DFT results

bare Rh(111), ordered monolayer of the phosphonic acid C11H26NO3P (R-PO(OH)2 → RPO3H* + ½ H2, R = 11-aminoundecyl), 4.6 molecules per nm², 2 per cell | rev-vdW-DF2 | number of gauche bonds in the tails 0 per cell | mean number of bonds to the surface 2 per molecule | mean bond length from the molecule's O to the surface's Rh 2.12 Å
bare TiN(100), ordered monolayer of the thiol C12H23F3S (R-SH → RS* + ½ H2, R = 12,12,12-trifluorododecyl), 3.2 molecules per nm², 2 per cell | rev-vdW-DF2 | number of gauche bonds in the tails 0 per cell | mean number of bonds to the surface 2 per molecule | mean bond length from the molecule's S to the surface's Ti 2.64 Å
bare monoclinic HfO2(001), ordered monolayer of the alcohol C10H5F17O (R-OH → RO* + H*, R = 1H,1H,2H,2H-perfluorodecyl, H* on a surface anion), 2.53 molecules per nm², 2 per cell | rev-vdW-DF2 | number of gauche bonds in the tails 1 per cell | mean number of bonds to the surface 3 per molecule | mean bond length from the molecule's O to the surface's Hf 2.16 Å | mean bond length from the molecule's F to the surface's Hf 2.79 Å
unmodified nickel (111), ordered monolayer of the phosphonic acid C8H19O3P (R-PO(OH)2 → RPO3* + H2, R = octyl), coverage 3.85 molecules nm⁻², 1 per surface cell | rev-vdW-DF2 | number of gauche bonds in the tails 0 per cell | mean number of bonds to the surface 3 per molecule | mean bond length from the molecule's O to the surface's Ni 1.90 Å
bare Al(111), ordered monolayer of the carboxylic acid C13H23F3O2 (R-COOH → RCOO* + ½ H2, R = 12,12,12-trifluorododecyl), 3.63 molecules per nm², 1 per cell | rev-vdW-DF2 | number of gauche bonds in the tails 0 per cell | mean number of bonds to the surface 2 per molecule | mean bond length from the molecule's O to the surface's Al 1.92 Å
unpassivated (110) face of rutile-structured SnO2, ordered monolayer of the phosphonic acid C10H6F17O3P (R-PO(OH)2 → RPO3H* + H*, R = 1H,1H,2H,2H-perfluorodecyl, H* on a surface anion), coverage 2.33 molecules nm⁻², 1 per surface cell | rev-vdW-DF2 (remark: sensitive to the slab's thickness; protons moved, so the layer isn't quite the equation's product) | number of gauche bonds in the tails 0 per cell | mean number of bonds to the surface 2 per molecule | mean bond length from the molecule's O to the surface's Sn 2.08 Å
uncoated RuAl(110) substrate, ordered monolayer of the amine C12H27N (R-NH2 → RNH2*, R = dodecyl), coverage 3.99 molecules nm⁻², 1 per surface cell | rev-vdW-DF2 (remark: r2SCAN+rVV10's magnetism here may be an artefact) | number of gauche bonds in the tails 0 per cell | mean number of bonds to the surface 1 per molecule | bond length from the molecule's N to the surface's Ru 2.25 Å